Computed values

1. wurtzite AlN (P63mc), Mn on Al's site, charge +1, spin 3/2, about Cs symmetry, nucleus: Al with 4 N at 1.87 to 1.93 Å, 3.15 Å from the atom with the most spin, mean of 2 alike: PBEsol on HSE06 geometries quadrupole coupling eQVzz/h of ²⁷Al 4.17 MHz, net spin on the atom (in its Voronoi cell) 0.013 electrons
2. α-Al2O3 (R-3c), C on Al's site next to F on O's site, charge +3, spin 1/2, about C1 symmetry, nucleus: Al with 6 O at 1.83 to 2.00 Å, 1.88 Å from the atom with the most spin: HSE06 (remark: the sign means little, as η is near 1) quadrupole coupling eQVzz/h of ²⁷Al 2.35 MHz, field-gradient asymmetry η 0.98
3. MgO (Fm-3m), Al on Mg's site next to Ti on Mg's site, charge +1, spin 1, about C2v symmetry, nucleus: Al with 6 O at 1.95 to 1.97 Å, part of the defect, 3.0 Å from the atom with the most spin: r2SCAN on HSE06 geometries quadrupole coupling eQVzz/h of ²⁷Al 0.86 MHz, net spin on the atom (in its Voronoi cell) 0.005 electrons